Calculated properties

compound & system & theory & remark & soft-mode frequency along a [cm-1] & soft-mode frequency along b [cm-1] & soft-mode frequency along c [cm-1] & soft-mode share of the ionic permittivity along a & soft-mode share of the ionic permittivity along b & soft-mode share of the ionic permittivity along c \\
\hline
TiO$_{2}$ (rutile) & (001)-oriented film under -3% epitaxial strain, P42/mnm symmetry, axes of the ideal rutile cell, a ≤ b & DFT (LDA) & the same calculation in r2SCAN+rVV10 missed its lab check; r2SCAN+rVV10 missed a lab check of how strain shifts anatase's soft mode; undoped rutile TiO2 comes out much too soft & 150 & 150 & 160 & 0.94 & 0.94 & 1 \\
Be-doped rock-salt MgO (1 Be replacing Mg in 16 formula units) & (001) film clamped to the lattice of NbN, space group Cm, pseudocubic axes a ≤ b & DFT-PBEsol & the same calculation in r2SCAN+rVV10 missed its lab check; r2SCAN+rVV10 missed a lab check of how strain shifts anatase's soft mode & 275 & 275 & 474 & 0.10 & 0.10 & 0.15 \\
SrTiO$_{3}$ perovskite with 2 Gd on Sr sites and 1 strontium vacancy per 8 f.u. & lowest arrangement found, stress-free, space group Pmm2, pseudocubic axes a ≤ b ≤ c & DFT (LDA) & the same calculation in r2SCAN+rVV10 missed its lab check; the cell is polar, so this may be a frozen ferroelectric's response; omits the quantum motion that keeps real SrTiO3 non-polar & 95 & 97 & 144 & 0.22 & 0.21 & 0.18 \\
perovskite SrTiO3 with 3 Ba for Sr in 4 formula units & lowest arrangement found, (001) film clamped to the lattice of LaNiO3, space group P4mm, pseudocubic axes a ≤ b & r2SCAN+rVV10 & this method missed its lab check; for one orientation of the dopants; the cell is polar, so this may be a frozen ferroelectric's response; r2SCAN+rVV10 missed a lab check of how strain shifts anatase's soft mode; omits the quantum motion that keeps real SrTiO3 non-polar & 227 & 227 & 170 & 0.70 & 0.70 & 0.54 \\
perovskite SrSnO3 & (001) film at +2% biaxial strain, space group Pnma, pseudocubic axes a ≤ b & DFT-PBEsol & the same calculation in r2SCAN+rVV10 missed its lab check; r2SCAN+rVV10 missed a lab check of how strain shifts anatase's soft mode & 143 & 143 & 131 & 0.16 & 0.16 & 0.39 \\
perovskite SrTiO3 with 1 Ti for Sr and 1 Sr vacancy in 4 formula units & lowest arrangement found, stress-free, space group P1, pseudocubic axes a ≤ b ≤ c & DFT-PBEsol & the same calculation in r2SCAN+rVV10 missed its lab check; omits the quantum motion that keeps real SrTiO3 non-polar & 309 & 292 & 343 & 0.16 & 0.23 & 0.10 \\
SrTiO$_{3}$ perovskite & (001) film clamped to the lattice of SrNbO3, space group Ima2, pseudocubic axes a ≤ b & r2SCAN+rVV10 & this method missed its lab check; the cell is polar, so this may be a frozen ferroelectric's response; r2SCAN+rVV10 missed a lab check of how strain shifts anatase's soft mode; omits the quantum motion that keeps real SrTiO3 non-polar & 69 & 69 & 151 & 0.20 & 0.20 & 0.27 \\
BaTiO$_{3}$-based perovskite alloy with 1 Ga on the Ti sublattice and 1 F on the O sublattice per 8 formula units & lowest-energy configuration found, zero stress, space group Cm, pseudocubic axes with a ≤ b ≤ c & DFT (LDA) & the same calculation in r2SCAN+rVV10 missed its lab check; the cell is polar, so this may be a frozen ferroelectric's response & 56 & 56 & 161 & 0.57 & 0.57 & 0.19 \\
TiO$_{2}$ (rutile phase, 8-f.u. supercell, 1 Ti replaced with Hf) & (101)-oriented film, in-plane lattice fixed to that of SnO$_{2}$, space group P1, axes as in undistorted rutile & DFT-PBEsol & the same calculation in r2SCAN+rVV10 missed its lab check; for one orientation of the dopants; the cell is polar, so this may be a frozen ferroelectric's response; r2SCAN+rVV10 missed a lab check of how strain shifts anatase's soft mode; undoped rutile TiO2 comes out much too soft & 69 & 107 & 91 & 0.13 & 0.29 & 0.25 \\
anatase TiO$_{2}$ with 1 Ti replaced by Zr in a supercell of 8 formula units & film orientation: (001), biaxial strain: 0%, space group: P$\bar{4}$2m, axes: ideal anatase cell with a ≤ b & r2SCAN+rVV10 & this method missed its lab check; r2SCAN+rVV10 missed a lab check of how strain shifts anatase's soft mode & 99 & 99 & 306 & 0.32 & 0.32 & 0.45 \\
perovskite SrHfO$_{3}$ with 1 N_O and 1 F_O substitutions in 8 formula units & lowest-energy config. found, stress = 0, SG P1, pseudocubic a ≤ b ≤ c & r2SCAN+rVV10 & this method missed its lab check & 201 & 212 & 200 & 0.29 & 0.12 & 0.12 \\
rutile-structured TiO$_{2}$ with Ti-site co-substitution of 1 Ga and 1 Ta per 16-f.u. supercell & lowest arrangement found, stress-free, space group Fmmm, the ideal rutile cell's axes a ≤ b & DFT (LDA) & the same calculation in r2SCAN+rVV10 missed its lab check; undoped rutile TiO2 comes out much too soft & 64 & 64 & 75 & 0.21 & 0.21 & 0.25 \\
Ruddlesden-Popper Sr$_{2}$TiO$_{4}$ with 2 Sr replaced by K and 2 Ti replaced by Ta per 4 formula units & lowest arrangement found, stress-free, space group P4mm, the ideal Ruddlesden-Popper cell's axes a ≤ b & DFT (LDA) & the same calculation in r2SCAN+rVV10 missed its lab check; functionals disagree on whether it's polar; the cell is polar, so this may be a frozen ferroelectric's response; its symmetry isn't settled & 39 & 39 & 124 & 0.79 & 0.79 & 0.16 \\
TiO$_{2}$ (anatase, 8 f.u.) with 1 of the Ti sites occupied by Zn and 1 of the O sites vacant & lowest in energy of the configurations sampled, Cm structure relaxed to zero stress, undistorted anatase axes a ≤ b & DFT-PBEsol & the same calculation in r2SCAN+rVV10 missed its lab check; the cell is polar, so this may be a frozen ferroelectric's response & 169 & 40 & 270 & 0.14 & 0.14 & 0.11 \\
rutile TiO2 with 2 Sc for Ti and 2 interstitial Li in 8 formula units & lowest arrangement found, stress-free, space group C2, the ideal rutile cell's axes a ≤ b & r2SCAN+rVV10 & this method missed its lab check; the cell is polar, so this may be a frozen ferroelectric's response; undoped rutile TiO2 comes out much too soft & 193 & 208 & 87 & 0.28 & 0.65 & 0.21 \\
rutile TiO2 with 4 In for Ti and 4 Ta for Ti in 8 formula units & lowest arrangement found, stress-free, space group P-421m, the ideal rutile cell's axes a ≤ b & DFT (LDA) & the same calculation in r2SCAN+rVV10 missed its lab check; undoped rutile TiO2 comes out much too soft & 194 & 194 & 243 & 0.73 & 0.73 & 0.10 \\